First-principles data

r2SCAN predicts that an AlIrMgZr(110) slab [F4̄3m, no. 216] (11.3 Å film) has a work function of 3.79 eV.

LDA predicts that an AgF(101̄0) slab [P6₃/mmc, no. 194] (10.6 Å film) has a work function of 5.77 eV.

HSE06 gives a Ga₄Y(100) slab [Imma, no. 74] (8.8 Å film) a work function of 3.97 eV.

HSE06 predicts that the (11-20) surface of Co4NiCu [P3m1] (7.4 Å film) (remark: doubtful: the run may have ended in a false, metastable or unconverged electronic or spin state) has a work function of 4.34 eV.

OFR2 gives a (010) film of PdZn₅ (about 12 Å thick) a work function of 4.40 eV.

HSEsol predicts that a (110) film of Cu₂PdPt (about 8 Å thick, with Ag for the outermost Cu) has a work function of 4.94 eV.

HSE06 predicts that a hexagonal SnTi₃(101̄1) slab (10.3 Å film) has a work function of 3.46 eV.

PBEsol predicts that a (100) film of Rh₃Sn₄ (about 12 Å thick, with Co for the outermost Rh) has a work function of 4.18 eV.